Calculated properties

formula; space group; method; remark; formation energy referenced to the Fm3̄m phases of NbC and CoC [meV per atom]
NbCo₃C₄; Pm3̄m, #221; r2SCAN+rVV10; doubtful: it includes the strain energy of another functional's geometry; 131.0